Simulation summary

Compound	Case	Theory	Result
α-cristobalite SiO2(101), θ(F) = 4.9 nm⁻²	ligand transfer F* + AlCl2(CH3) → Cl* + AlFCl(CH3), which hands Cl to a top Si atom (originally bonded to 3 O and 1 F), 1.63 nm² surface cell	r2SCAN+rVV10	Cl-Si distance at the transition state (a bond that the reaction forms) 2.46 Å; Al-F distance at the transition state (a bond that the reaction forms) 1.84 Å; Al-Cl distance at the transition state (a bond that the reaction breaks) 2.25 Å; F-Si distance at the transition state (a bond that the reaction breaks) 1.78 Å; lower bound on the transition state's imaginary frequency 59 cm-1
otherwise clean Si(001)-2×1 with one P atom in the nearest like top site not bonded to the site	reaction SiH2Cl* → SiH2* + Cl* (decomposition of an adsorbed fragment; the group's Cl moves to a surface Si atom that is three or more bonds from its site, and its Si atom bonds to a surface Si atom that is two bonds from its site) at the two atoms of one dimer (Si-SiH2Cl and Si-Cl), 2.36 nm² surface cell	r2SCAN+rVV10	Cl-Si distance at the transition state (a bond that the reaction forms) 2.29 Å; Si-Si distance at the transition state (a bond that the reaction forms) 3.09 Å; Si-Cl distance at the transition state (a bond that the reaction breaks) 2.51 Å; lower bound on the transition state's imaginary frequency 176 cm-1
otherwise clean Si(001)-2×1	reaction SiH2Cl* → SiH2* + Cl* (decomposition of an adsorbed fragment; the group's Cl moves to a surface Si atom that is three or more bonds from its site, and its Si atom bonds to a surface Si atom that is two bonds from its site) at the two atoms of one dimer (Ge-SiH2Cl and Ge-Cl), 2.36 nm² cell	r2SCAN+rVV10	Cl-Si distance at the transition state (a bond that the reaction forms) 2.30 Å; Si-Si distance at the transition state (a bond that the reaction forms) 3.07 Å; Si-Cl distance at the transition state (a bond that the reaction breaks) 2.49 Å; lower bound on the transition state's imaginary frequency 177 cm-1